Calculated properties

We ran r²SCAN+rVV10 on the band of the antisymmetric C-H stretch of CH2 bonded to C and Ru (2 modes per cell) at the reacting site after the step Ru(dmbd)(CO)3 → Ru(dmbd)(CO)2* + CO (dmbd = 2,3-dimethylbutadiene) on β-Si3N4(0001) with 6.0 NH2 and 6.0 NH per nm² (1.5 nm² cell) (remark: the product may have lower forms) and found that its d_avg of the bonds involved in the stretching mode is 1.087 Å and its interatomic force constant along the bond axis, from the Cartesian Hessian is 31.6 eV/Å².
When the band of the O-H stretch of OH bonded to Hf and Si (one mode per cell) at the reacting site after the step O-HfCl(OH)2* + H2O → O-Hf(OH)3* + HCl (earlier: HfCl4 binds at O-H and loses Cl as HCl, then H2O replaces the grafted group's Cl with OH, releasing HCl (twice)) on α-cristobalite SiO2(101) surface with 4.9 single silanol groups per nm² (1.6 nm² cell) is calculated with rev-vdW-DF2 (remark: the product may have lower forms), the d_avg of the bonds involved in the stretching mode is 0.979 Å.
We ran PBEsol on the band of the O-H stretch of OH bonded to Hf (one mode per cell) at the reacting site before the step O-H* + GaEt3 → O-GaEt2* + C2H6 on hydroxylated monoclinic HfO2(-111), with 2.3 terminal OH and 2.3 bridging OH per nm² (1.3 nm² cell) and found that its d_avg of the bonds involved in the stretching mode is 0.972 Å.
When the band of the C-C stretch of CH3 bonded to C (mixed with the N-C stretch of CH2 bonded to C and N; the lower in wavenumber of 2 such; 3 modes per cell) at the reacting site after the step Si-H* + Hf(NEtMe)4 → Si-Hf(NEtMe)3* + HNEtMe on H-passivated Si(111) surface with one H bonded to each top-layer Si (1.2 nm² cell) is calculated with r²SCAN+rVV10 (remark: the product may have lower forms), the d_avg of the bonds involved in the stretching mode is 1.526 Å, the interatomic force constant along the bond axis, from the Cartesian Hessian is 17.5 eV/Å² and the contribution of the assigned motion to the band is 31 %.
We ran r²SCAN+rVV10 on the band of the antisymmetric Mo-O stretch of O bonded to Ir and Mo (one mode per cell) at the reacting site after the step MoO2Cl2 → MoO2Cl* + Cl* on bare Ir(111) (1.0 nm² cell) (remark: the product may have lower forms) and found that its d_avg of the bonds involved in the stretching mode is 1.770 Å and its interatomic force constant along the bond axis, from the Cartesian Hessian is 30.4 eV/Å².